Formula & Case & Theory & Remark & log10 of the net rate per site in s⁻¹ at 150 °C, for this reaction in the absence of competing ones & log10 of the net rate per site in s⁻¹ at 250 °C, for this reaction in the absence of competing ones & log10 of the net rate per site in s⁻¹ at 350 °C, for this reaction in the absence of competing ones \\
\hline
amorphous SiO2 with 4.1 OH per nm² & reaction O-[C5H13O2Si]* + HfCl4 → O-HfCl3* + [C5H13O2Si]Cl at a full inhibitor layer of trimethoxy(propyl)silane (bound by Si(nPr)(OMe)3 + H* → SiC5H13O2* + CH4O; 2.8 per nm²), less one molecule per cell,, 1.45 nm² cell, gas at 10 Pa & transition-state theory on rev-vdW-DF2//r2SCAN+rVV10 & not checked against measurements; an unconfirmed saddle; one patch of a glass that a learned potential made; the separated products may be too high; the slab has a lower form; with estimated vibrations & -13.2 & -10.8 & -9.1 \\